Calculated properties

MgO (Fm-3m), Sn on Mg's site, charge +2 by HSE06 (partly with r2SCAN force constants) + T-matrix (remark: not checked against measurements; the defect's scattering is probably a little low; a charged defect's resonance can depend on the cell's size) → lowest resonance frequency in phonon scattering from the phase shifts, including broad resonances 5.2 THz
cubic AlP, V_P, in the q = +1 charge state by PBEsol (partly with r2SCAN force constants) + T-matrix (remark: not checked against measurements; the defect's scattering is probably a little low; a charged defect's resonance can depend on the cell's size; a lower structure may have been missed; this charge state may not be the stable one; rough, as an atom is too loosely held to be harmonic) → lowest resonance frequency in phonon scattering from the phase shifts, including broad resonances 1.8 THz
wurtzite GaN, V_N, in the q = +3 charge state by r2SCAN + T-matrix (remark: not checked against measurements; the defect's scattering is probably a little low; a charged defect's resonance can depend on the cell's size; a lower structure may have been missed; this charge state may not be the stable one) → lowest resonance frequency in phonon scattering from the phase shifts, including broad resonances 3.3 THz
cubic diamond (C), K_C, defect charge +1, spin magnetic moment 2 μ_B by r2SCAN + T-matrix (remark: not checked against measurements; leaves out scattering by the defect's spin or reorientation) → lowest resonance frequency in phonon scattering from the phase shifts, including broad resonances 7.5 THz
α-Ga2O3 (R-3c), Hf on Ga's site, charge +1 by PBEsol (partly with r2SCAN force constants) + T-matrix (remark: not checked against measurements; the defect's scattering is probably a little low; a charged defect's resonance can depend on the cell's size) → lowest resonance frequency in phonon scattering from the phase shifts, including broad resonances 3.0 THz
zinc-blende InP (F-43m), B on P's site, charge -2 by HSE06 (partly with r2SCAN force constants) + T-matrix (remark: not checked against measurements; the defect's scattering is probably a little low; a charged defect's resonance can depend on the cell's size) → lowest resonance frequency in phonon scattering from the phase shifts, including broad resonances 3.0 THz
BN (F-43m), Co on B's site, neutral, 2 unpaired electrons by r2SCAN + T-matrix (remark: not checked against measurements; leaves out scattering by the defect's spin or reorientation; rough, as its electronic state depends on the k-points; the force constants are rough) → lowest resonance frequency in phonon scattering from the phase shifts, including broad resonances 5.6 THz